Computed values

[PBEsol] carbon interstitial at the Σ75 asymmetric grain boundary (3 -4 0)/(2 -11 10) in face-centered cubic rhodium, misorientation angle 52.2°, site at rank 100 of 141 in descending stability according to a machine-learned interatomic potential, solute atoms per area 0.92 nm⁻² (remark: not checked against measurements; it moved off that site as it relaxed): energy change on moving the solute from its most stable site in bulk Rh to this site (negative if bound) = -0.52 eV